Calculations on the complex formed by a germanium dopant on an yttrium site and a hydrogen interstitial in cubic Y₂O₃ (Y site (6 × O, 2.25–2.33 Å), q = +2) with r²SCAN yield a Bader charge on a single Y atom at 4.6 Å from the defect centre of 2.22 e, a Bader charge on a single Y atom at 4.7 Å from the defect centre of 2.21 e and a Bader charge on a single Y atom at 4.8 Å from the defect centre of 2.20 e.